Simulation summary

- Ga7Sb5As2 (R3m, rhombohedral): PBEsol energy of formation -0.2 eV per atom